Computed values

pair of bare Ru(0001) and, as its reference, amorphous SiO2 with 4.1 OH/nm², initial uptake of MoOCl4 with no inhibitor, precursor partial pressure 10 Pa
functional: transition-state theory on r²SCAN+rVV10 (no better than guessing on published processes)
remark: this method missed its lab check on sticking probabilities; first steps on ideal surfaces, not a film's selectivity; one patch of a glass that a learned potential made; the slab has a lower form; this approach missed its lab check on selectivity; uptake on Ru(0001) may be too high
lg of the substrate-to-substrate uptake rate ratio, Ru(0001) divided by SiO2, T = 250 °C: 1.2
lg of the substrate-to-substrate uptake rate ratio, Ru(0001) divided by SiO2, T = 400 °C: 1.8
lg of the substrate-to-substrate uptake rate ratio, Ru(0001) divided by SiO2, T = 550 °C: 2.3